- magnesium rhodium arsenide (MgRhAs) (P4/nmm, tetragonal): r2SCAN meta-GGA permittivity at 633 nm (ε1) 1.9, permittivity at 633 nm (ε2) 6.5
- BaVO3 (P1): r2SCAN+U mean electron effective mass 9.70 m_e
- intermetallic SrPd<sub>4</sub>Ga<sub>2</sub>Al (R-3m, rhombohedral): r2SCAN meta-GGA nearest neighbours (Pd–Al) 2.42 Å, nearest neighbours (Pd–Ga) 2.53 Å, nearest neighbours (Sr–Pd) 3.24 Å
- Na<sub>3</sub>Gd(BO<sub>3</sub>)<sub>2</sub> (P2<sub>1</sub>/c, monoclinic): r2SCAN meta-GGA net magnetic moment 0.58 μB/atom
- intermetallic LaNbIr<sub>2</sub>Al (I-4m2, tetragonal): r2SCAN meta-GGA (remark: metallic, and in good metals electrons carry most of the heat) bulk over shear modulus 7.61, longitudinal sound speed 4.12 km/s, transverse sound speed 1.38 km/s, mean sound speed 1.57 km/s, Debye temperature 172 K, minimum lattice thermal conductivity 0.52 W/(m K)
- lanthanum vanadium oxide (LaV<sub>3</sub>O<sub>9</sub>) (C222<sub>1</sub>, orthorhombic): r2SCAN meta-GGA electron density of states mass 5.8 m_e, effective density of conduction states at 300 K 3.5e+20 per cm³, distance to the next conduction band 0.00 eV, hole mass 3.4 m_e, hole density of states mass 5.7 m_e, effective density of valence states at 300 K 3.4e+20 per cm³
- lanthanum palladium silicide (La<sub>2</sub>Pd<sub>12</sub>Si<sub>7</sub>) (P-3, trigonal): r2SCAN meta-GGA (remark: metallic, and in good metals electrons carry most of the heat) bulk over shear modulus 2.72, longitudinal sound speed 5.18 km/s, transverse sound speed 2.57 km/s, mean sound speed 2.89 km/s, Debye temperature 340 K, minimum lattice thermal conductivity 0.90 W/(m K)
- ScMoGe (Pnma): r2SCAN meta-GGA electrons per atom (filled shells, Ge 4p) 3.1, band centre from the Fermi level (filled shells, Ge 4p) -2.92 eV